Simulation summary

Task: estimate the r2SCAN result for Ru on the Ni sublattice at the Σ5 (310)[001] symmetric tilt GB of NiSi2 with the fluorite structure (lowest-energy site, one solute atom per 0.92 nm²).
Answer: shortest Ru–Si interatomic distance involving the solute 2.33 Å, shortest Ru–Ni interatomic distance involving the solute 2.95 Å, net Bader charge of the Ru solute -1.07 e and Voronoi volume of the Ru solute 13.6 Å^3